DFT results

Hf2Zr2C3O [R-3m] / optB88-vdW (remark: doubtful: it includes the strain energy of another functional's geometry) / energy of formation: -1.60 eV/atom
lithium vanadium oxide Li₇VO₆ [No. 146] / PET-OMat-S+D3(BJ) (machine-learned potential) / shear modulus (Hill average): 60.39 GPa / Young's modulus (Hill average): 152.3 GPa / elastic constant C11: 178.8 GPa / elastic constant C12: 74.34 GPa / elastic constant C13: 67.47 GPa / elastic constant C33: 178.7 GPa
Bi3Se3O2 [I4/mmm], at 6 GPa / GAM / calculated smallest direct gap: 0.355 eV
tantalum tungsten molybdenum arsenide TaW₄MoAs₆ [No. 156] / DFT-HSE06 / calculated band gap: 0.00 eV
Ta-Mn-Ru compound TaMnRu₆ [No. 123] / MACE-MPA-0 (machine-learned potential) / bulk modulus: 261 GPa
Co-Ag-Ni-Al compound Co₄AgNiAl₂ [No. 65] / MACE-MPA-0 (machine-learned potential) / lowest optical phonon at the zone centre (negative if imaginary): -33.92 cm⁻¹
Ca3AsClBr2 [P4/mmm] / DFT-HSE06 / volume: 29.2 Å³/atom
Ca-Au-Pt compound CaAu₄Pt₂ [No. 139] / PET-OMAD-S (machine-learned potential) / elastic constant C44: 31.32 GPa / Poisson's ratio (Hill average): 0.376 / longitudinal speed of sound in a polycrystal: 3.602 km/s / transverse speed of sound in a polycrystal: 1.605 km/s / elastic Debye temperature: 205.4 K
ZrHfSi₂O₈ [No. 6] / DFT-PBEsol / volume: 10.6 Å³/atom
ScNa₂SbTe₄ [No. 10] / PET-OMat-S (machine-learned potential) / bulk modulus: 29 GPa
strontium ruthenium iron oxide Sr₃RuFe₂O₉ [No. 164], +1% equibiaxial strain in (112̄0) / DFT-r2SCAN / strain normal to the (11-20) plane: -0.578 %
rhodium germanide Rh₅Ge [No. 12] / DFT-r2SCAN / shortest distance from Ge to its first shell of neighbours: 2.674 Å / longest distance from Ge to its first shell of neighbours: 2.711 Å